Computed values

At the HSE06 level, a 2D sheet of SnTaZr$_{2}$Se$_{8}$ shows a work function of 5.48 eV.

According to PET-OMat-S+D3(BJ) (machine-learned potential), ordered Mg$_{0.2}$Cd$_{0.8}$Se (010) [Cm] (t$_{film}$ = 6.4 Å) has a surface energy γ of 0.51 J m-2.

According to AM05, a neutral Ca vacancy in In$_{5}$CaO$_{8}$ [F-43m] (periodic cell with 56 atoms) has a DOS near E$_{F}$ (about ±0.4 eV) of 0.042 states/eV per atom.

At the SevenNet-0 (machine-learned potential) level, Ni3Sn-type La3Al [P63/mmc] shows an E$_{f}$ of -0.22 eV per atom.

According to PBEsol, a neutral C vacancy in AgIrBa$_{2}$C [P4/mmm] (30-atom cell, chemical potentials of the pure elements) has a ΔE$_{f}$ of 0.81 eV.

According to r2SCAN, a neutral Rh vacancy in RhPt2Zn4 [I4/mmm] (28-atom cell, from the pure elements) has a ΔE$_{f}$ of 1.99 eV.

According to r2SCAN, a neutral Cu vacancy in CuPd$_{2}$La$_{2}$ [Immm] (periodic cell with 40 atoms) has a mean outward relaxation of the nearest neighbours around the defect of 0.053 Å and a greatest distance moved by any host atom of 0.061 Å.

According to HSE06, Al substituting for Hg (4-fold site) in Cs5Hg19 [I4/m] (1 in 19) (remark: doubtful: it includes the strain energy of another functional's geometry) has a substitutional energy of 0.97 eV.